Simulation summary

- Ba$_3$Ta$_2$CrO$_9$ (P-3m1), uniaxial strain ε = +1% along [0001]: DFT (r2SCAN) (remark: doubtful) spin polarization around the Fermi energy -61.81 %
- Ca$_3$RuO$_6$ (C2/m), cell parameters taken from Ba$_3$RuO$_6$: DFT (r2SCAN) spin polarization around the Fermi energy 99.96 %, largest local spin magnetic moment μ$_{spin}$ 1.446 μ_B
- TiFe$_2$B$_4$ (Immm): SCAN+rVV10 spin polarization around the Fermi energy -54.07 %, largest local spin magnetic moment μ$_{spin}$ 1.896 μ_B
- V$_2$CoNiSi$_2$ (P-4m2), +1% isotropic strain within the (001) plane: DFT (PBEsol) (remark: doubtful) spin polarization around the Fermi energy 25.82 %